With HSE, we obtain for an atomically thin sheet of Mg2MnCl6 (C2/m) (2-layer stack) a conduction band minimum below the vacuum level of 2.9 eV.
Calculations on SrAg2GeS4 (I222) with HISS+SOC yield a calculated bandgap of 1.9 eV. In experiments on SrAg2GeS4 (tetragonal), the band gap is 1.73 eV.
With r2SCAN+SOC, we obtain for a calcium-for-magnesium substitution (CaMg) (next to 1 Mg, 9 Ni, 3 Rh and 3 Y) in Mg3YRhNi7 (Cm) (1/9 substitution) a DOS near EF (about ±0.4 eV) of 0.885 states/eV per atom.
With HSE, we obtain for BaSrRhO3 (C2/m) a DOS near EF (about ±0.4 eV) of 0.255 states/eV per atom.
Calculations on the MgScZnIn (110) surface (F-43m) (16.8 Å thin film) with DFT-LDA (remark: doubtful: it includes the strain energy of another functional's geometry) yield a surface energy σ of 1.2 J/m2.
Calculations on Ti substituting for W in scheelite-type BaWO4 (I41/a) (1 in 8) with HSE yield a substitutional energy of 3.6 eV.
With DFT-LDA, we obtain for PbAtI (Cm) a calculated bandgap of 1.7 eV.
With r2SCAN+SOC, we obtain for the TaWN2 (110) surface (Cmc21) (12.2 Å thin film) a calculated bandgap of 0.0 eV.